Crystal, Space group, Method, Result
Ta5Ir31Pd4 intermetallic, "P-6m2, No. 187", r2SCAN, mass per unit volume 20.74 g/cm³; energy relative to competing phases 51 meV atom⁻¹; E_coh per atom 7.25 eV per atom; total DOS at the Fermi energy 0.76 per eV per atom
platinum telluride PtTe, "P-3m1, No. 164", r²SCAN+D4, mass per unit volume 10.62 g/cm³; total DOS at the Fermi energy 0.445 per eV per atom
Ag7Au11In2 intermetallic, "P4mm, No. 99", r2SCAN, mass per unit volume 14.73 g/cm³; energy relative to competing phases 13 meV atom⁻¹; E_coh per atom 3.23 eV per atom; total DOS at the Fermi energy 0.24 per eV per atom
C1 Mo1 N2 Zr2, "I4/mmm, No. 139", r2SCAN, mass per unit volume 7.60 g/cm³; energy relative to competing phases 135 meV atom⁻¹; E_coh per atom 6.92 eV per atom; total DOS at the Fermi energy 0.31 per eV per atom